First-principles data

HSE06 ΔSCF on r2SCAN+rVV10 geometries gives a Zr atom (in C7H10NZr; bonded to N and 6 C, and to 2 O of the surface) of the adsorbed product of the step O-Zr(C5H5)(NMe2)2* → O-Zr(C5H5)(NMeCH2)* + HNMe2 (earlier: ZrCp(NMe2)3 binds at O-H and loses NMe2 as HNMe2) on hydroxylated (-111) surface of monoclinic ZrO<sub>2</sub> with 4.5 bridging OH groups per nm² (at a coverage of 0.75/nm²) (remark: its lab check passed, but had no case like this; the product may have lower forms; less sure for a transition metal in a compound) a core-level Zr 3d5/2 binding-energy shift (relative to the substrate's own line) of -1.36 eV.
PBEsol ΔSCF on r2SCAN+rVV10 geometries predicts that a Zr atom (bonded to 4 N, and to 2 O of the surface) of intact adsorbed Zr(NMe2)4 on clean m-HfO<sub>2</sub>(-111) (at a coverage of 0.76/nm²) (remark: not checked against measurements; less sure for a transition metal in a compound) has a core-level Zr 3d5/2 binding-energy shift (relative to Zr bonded to 4 N in gaseous Zr(NMe2)4) of 0.56 eV.
RPBE ΔSCF on r2SCAN+rVV10 geometries predicts that a Zr atom (bonded to 3 N and 5 C, and to Si of the surface) of intact adsorbed ZrCp(NMe2)3 on clean C54 TiSi<sub>2</sub>(001) surface (at a coverage of 0.64/nm²) (remark: not checked against measurements; the thin slab distorts; the surface is metastable, as it has a lower form; at best metastable, as a reacted form is lower; less sure for a transition metal in a compound) has a core-level Zr 3d5/2 binding-energy shift (relative to Zr bonded to 3 N and 5 C in gaseous ZrCp(NMe2)3, after adding the adsorbate-free surface's work function) of -0.70 eV.
RPBE ΔSCF on r2SCAN+rVV10 geometries predicts that a Zr atom (bonded to 3 N and 5 C, and to Si and Ni of the surface) of intact adsorbed ZrCp(NMe2)3 on clean (010)-oriented NiSi surface (Pnma convention, b shorter than a and c) (at a coverage of 0.44/nm²) (remark: not checked against measurements; the thin slab distorts; the surface is metastable, as it has a lower form; partly dissociated, with a bond stretched by over 18%; less sure for a transition metal in a compound) has a core-level Zr 3d5/2 binding-energy shift (relative to Zr bonded to 3 N and 5 C in gaseous ZrCp(NMe2)3, after adding the adsorbate-free surface's work function) of 0.00 eV.
r2SCAN ΔSCF on r2SCAN+rVV10 geometries gives a Zr atom (in Cl3Zr; bonded to 3 Cl, and to 3 O of the surface) of the adsorbed product of the step O-H* + ZrCl4 → O-ZrCl3* + HCl on OH-covered β-Ga<sub>2</sub>O<sub>3</sub>(010) (terminal hydroxyl density 5.8 nm⁻², bridging hydroxyl density 5.8 nm⁻²) (at a coverage of 0.73/nm²) (remark: not checked against measurements; the product may have lower forms; less sure for a transition metal in a compound) a core-level Zr 3d5/2 binding-energy shift (relative to Zr bonded to 4 Cl in gaseous ZrCl4) of -1.89 eV, an initial-state part of the Zr 3d5/2 shift (relative to Zr bonded to 4 Cl in gaseous ZrCl4) of -0.87 eV and a final-state (screening) part of the Zr 3d5/2 shift (relative to Zr bonded to 4 Cl in gaseous ZrCl4) of -1.02 eV.
HSE06 ΔSCF on r2SCAN+rVV10 geometries predicts that a Zr atom (in C4H14N2OZr; bonded to O and 2 N, and to 3 O of the surface) of the adsorbed product of the step O-Zr(NMe2)3* + H2O → O-Zr(NMe2)2(OH)* + HNMe2 (earlier: Zr(NMe2)4 binds at O-H and loses NMe2 as HNMe2) on amorphous Ta<sub>2</sub>O<sub>5</sub> with a surface OH density of 4.7 nm⁻² (at a coverage of 0.79/nm²) (remark: not checked against measurements; one small patch, and a learned potential made the glass; the surface is metastable, as it has a lower form; one NMe2 had taken a further hydrogen beforehand, which the equation doesn't show; the product may have lower forms; less sure for a transition metal in a compound) has a core-level Zr 3d5/2 binding-energy shift (relative to Zr bonded to 4 N in gaseous Zr(NMe2)4) of 1.31 eV.